B2 TiPd by optB88-vdW → density of states within about 0.2 eV of the Fermi level 1.576 states/eV per atom, mean Fermi velocity 3.490 10⁵ m/s
NaMoC3 (space group Pm-3m, #221), on the lattice of NaMoO3 by LDA (remark: doubtful) → density of states within about 0.2 eV of the Fermi level 0.611 states/eV per atom
ZrRuN2 (space group P3m1, #156), at 10 GPa by r²SCAN → density of states within about 0.2 eV of the Fermi level 0.387 states/eV per atom
MoRu4 (space group P-6m2, #187), +2% biaxial strain in the (0001) plane by WC → density of states within about 0.2 eV of the Fermi level 0.958 states/eV per atom